Simulation summary

Crystal, Space group, Case, Functional, Remark, Result
dititanium carbide, -, "(100) film, ≈10 Å thick, Ti → Zr substitution at the outermost Ti sites", PBEsol, -, DOS near EF (about ±0.2 eV) 0.864 states/eV per atom; near-EF spin polarization 11.97 %; largest local magnetic moment (spin contribution) 0.092 μ_B
Hf2BC3, Imm2, -, MACE-MPA-0 (machine-learned potential), -, mean atomic volume 9.2 A^3/atom
rhombohedral boron nitride, -, "neutral interstitial H, B-rich limit, 64-atom supercell", HSE06, doubtful: it includes the strain energy of another functional's geometry, defect formation enthalpy ΔHf 3.53 eV
orthorhombic InLuO₃, "Cmcm, orthorhombic", -, HSE06, -, mean atomic volume 12.1 A^3/atom